Simulation summary

Q: What does r2SCAN on rescaled PBEsol geometries give for nickel [Fm-3m, no. 225] (remark: not checked against measurements)?
A: The bulk ballistic conductance per unit area along [1-10] at 300 K is 1.70 ×10¹⁵ S/m².

Task: estimate the RPBE on rescaled r2SCAN geometries result for OsAl [Pm-3m] (remark: not checked against measurements).
Answer: bulk ballistic conductance per unit area along [010] at 300 K 1.23 ×10¹⁵ S/m²